Calculated properties

| Formula | Space group | Method | Result |
|---|---|---|---|
| BaCaZnP2 | Cmc21, No. 36 | r2SCAN + spin-orbit coupling | valence-band spin-splitting energy 16 meV; α (VB spin splitting) 0.49 eV Å; conduction-band spin splitting 0.00 meV |
| K3BiCl6 | P21/c, No. 14 | r2SCAN + spin-orbit coupling | valence-band spin-splitting energy 0.00 meV; α (VB spin splitting) 0.00 eV Å; conduction-band spin splitting 0.00 meV; spin-splitting parameter α of the conduction band 0.00 eV Å |
| Cs2PBr5 | I4mm, No. 107 | r2SCAN + spin-orbit coupling | valence-band spin-splitting energy 0.00 meV; conduction-band spin splitting 0.00 meV |
| CsCaAlF6 | Imma, No. 74 | r2SCAN + spin-orbit coupling | valence-band spin-splitting energy 0.00 meV; α (VB spin splitting) 0.00 eV Å; conduction-band spin splitting 0.00 meV; spin-splitting parameter α of the conduction band 0.00 eV Å |